SiO2(101) (α-cristobalite, 4.9 single silanols/nm²), reaction O-H* + Al(OiPr)3 → O-Al(OiPr)2* + iPrOH (first ligand exchange), computational cell spanning 1.63 nm^2; RPBE//r2SCAN+rVV10 (remark: not checked against measurements); adsorption energy E_ads of the reactant (negative = exothermic): -0.61 eV; energy of reaction ΔEr (reactants and products both separated): -0.71 eV; energy of reaction ΔEr at the most favourable site studied (reactants and products both separated): -0.87 eV; reaction energy from isolated reactants to adsorbed products (before desorption): -1.14 eV; ΔE for desorption of the volatile product: 0.42 eV
Si(001)-(2×1):H surface, apart from the reacting sites, reaction Si4H10(g) → Si2H5* + Si2H5* (dissociative adsorption) at neighbouring atoms of two dimers in one row (bare Si and bare Si), 2.36 nm² simulation cell; rev-vdW-DF2//r2SCAN+rVV10 (remark: not checked against measurements); E_ads before reaction (negative = bound): -0.88 eV; energy change on going from the separated reactants to the product: -2.78 eV
(0001) surface of β-Si3N4 terminated by NH2 (6.0 nm⁻²) and NH (6.0 nm⁻²), etch step (*N)SiF3 + SF4(g) → *N(SF3) + SiF4(g) (SF4 breaking the last Si-N back bond; once the site has reacted with 2 HF; the site also has a dative bond), lateral cell size: 1.50 nm²; RPBE//r2SCAN+rVV10 (remark: not checked against measurements; the reference surface relaxed to a lower form); adsorption energy E_ads before reaction (negative = exothermic): 0.01 eV; energy of reaction for the most favourable site examined, with reactants and products at infinite separation: -0.58 eV
Cl-covered Ge(110), reaction BH3(g) + Cl* → BH2* + HCl(g) (exchange with a surface group; the two bonds swap partners) at a surface Ge atom, 1.36 nm² cell; rev-vdW-DF2//r2SCAN+rVV10 (remark: not checked against measurements; includes the strain of a crowded layer); E_ads before reaction (negative = bound): -0.29 eV; E_rxn (separated products vs. separated reactants): -0.38 eV